Computed values

[DFT-PBEsol] W3Mo2Si10 (space group Fmmm): E_f = -0.51 eV atom⁻¹
[DFT-PBEsol] Ti2Ta4N3 (space group C2/m): E_f = -1.25 eV atom⁻¹
[DFT-r2SCAN] NbSnC2 (space group P-4m2) (remark: doubtful: it includes the strain energy of another functional's geometry): E_f = 0.47 eV atom⁻¹
[PET-OMat-S+D3(BJ) (machine-learned potential)] Ta3Al3N8 (space group Pm): E_f = -1.07 eV atom⁻¹
[DFT-r2SCAN] IrNiSi2 (space group Pm) (remark: doubtful: it includes the strain energy of another functional's geometry): E_f = -0.61 eV atom⁻¹
[MACE-MPA-0 (machine-learned potential)] Hf2SiO (space group R-3m) (remark: doubtful: it relaxed to a cell whose proportions differ from the given one's by over 8%): E_f = -1.42 eV atom⁻¹
[r2SCAN+rVV10] α-stannous oxide (remark: doubtful: it includes the strain energy of another functional's geometry): E_f = -1.45 eV atom⁻¹; vs experiment: formation enthalpy -286 kJ/mol, or -1.48 eV/atom (tetragonal)
[MACE-MPA-0 (machine-learned potential)] NbCrTe4 (space group P2/m) (remark: doubtful: it includes the strain energy of another functional's geometry): E_f = -0.29 eV atom⁻¹
[DFT-r2SCAN] zinc-blende AlAs (space group F-43m): E_f = -0.64 eV atom⁻¹; vs experiment: formation enthalpy -27.8 kcal/mol (298 K)
[r2SCAN+rVV10] Pd3Ni3GeSi2 (space group P-6) (remark: doubtful: it includes the strain energy of another functional's geometry): E_f = -0.57 eV atom⁻¹
[DFT-r2SCAN] Li2AgF3 (space group I4/mmm) (remark: doubtful: it includes the strain energy of another functional's geometry): E_f = -2.29 eV atom⁻¹
[rev-vdW-DF2] Mo2S3Se (space group P3m1): E_f = -0.94 eV atom⁻¹
[MACE-MPA-0 (machine-learned potential)] AlPdYO4 (space group I4mm): E_f = -2.09 eV atom⁻¹
[revTPSS] ordered Si0.5Ge2.5P4 (space group Pm) (remark: doubtful: it includes the strain energy of another functional's geometry): E_f = 0.22 eV atom⁻¹
[optB88-vdW] ordered PbSnTe0.5S0.5Se (space group P4/mmm) (remark: doubtful: it includes the strain energy of another functional's geometry): E_f = -0.50 eV atom⁻¹
[DFT-PBE] ordered Sc0.5In0.25Ga0.25N (space group Fmmm): E_f = -0.81 eV atom⁻¹
[DFT-PBE] Ti2CN (space group C2/m), C2/m order (remark: doubtful: it includes the strain energy of another functional's geometry): E_f = -1.35 eV atom⁻¹
[PET-OMat-S (machine-learned potential)] ordered Ga0.5Al1.5BSb3 (space group P31m): E_f = 0.14 eV atom⁻¹
[DFT-PBE] InNa3Se2 (space group Pmmm): E_f = -0.62 eV atom⁻¹
[DFT-PBE] Ni5Pt (space group C2/m): E_f = -0.04 eV atom⁻¹
[PBE+D3(BJ)] ordered TiVS3.5Se0.5 (space group Pm): E_f = -1.07 eV atom⁻¹
[DFT-PBE] Cs2Ge2Cl3I3 (space group P-4m2): E_f = -1.11 eV atom⁻¹
[rev-vdW-DF2] MoTaSSe3 (space group P3m1): E_f = -0.80 eV atom⁻¹
[DFT-PBE] ordered Ta0.25Nb0.75As0.5P0.5 (space group Cm): E_f = -0.81 eV atom⁻¹
[DFT-PBEsol] AgInOTe (space group P3m1): E_f = -0.40 eV atom⁻¹
[SevenNet-l3i5 (machine-learned potential)] ZnInAs (space group F-43m): E_f = 0.11 eV atom⁻¹
[PET-OMAD-S (machine-learned potential)] Mo2IrCu (space group Pmm2): E_f = -0.05 eV atom⁻¹
[SevenNet-0 (machine-learned potential)] Be4CdS5 (space group I-4m2): E_f = -0.93 eV atom⁻¹
[MACE-MPA-0+D3(BJ) (machine-learned potential)] ordered In0.5Ga0.5Se (space group P-6m2): E_f = -0.53 eV atom⁻¹
[DFT (LDA)] SnSi2CO8 (space group P-4m2): E_f = -1.91 eV atom⁻¹
[DFT-PBE] Cd3BeO4 (space group P3m1) (remark: doubtful: it includes the strain energy of another functional's geometry): E_f = -1.23 eV atom⁻¹
[DFT-r2SCAN] CdZnCl4 (space group P2/m) (remark: doubtful: it includes the strain energy of another functional's geometry): E_f = -1.34 eV atom⁻¹